DFT (r2SCAN) run on TiMoAl4 (Amm2), W substituting for Ti, under -1% of biaxial strain in the (010) plane (on the ordered crystal's own axes), 25% W finished: electronic density of states near the Fermi level (within about 0.4 eV) = 0.564 states/eV per atom
rVV10 run on titanium oxide TiO2, (100)-oriented film, thickness ≈ 14 Å, Se substituted for the outermost O finished: work function = 5.64 eV
PET-OMat-S (machine-learned potential) run on RuPtGeSi (P21), (001) surface, 9.9 Å film finished: surface energy γ = 1.35 J m-2
HSEsol run on BiSbSeTe2 (R3m), 2D sheet, 2L (remark: doubtful) finished: electron affinity (EA) = 5.08 eV